First-principles data

formula & space group & case & method & result \\
\hline
Mg₂GeSiN₄ & #7 & - & r2SCAN & unit-cell edge length a 5.077 angstrom; lattice constant b 6.531 angstrom; c-axis lattice parameter 5.376 angstrom \\
face-centered cubic Ir(110) surface & - & slab thickness = 8.1 Å & PBEsol & surface energy per unit area 3.3 J m⁻² \\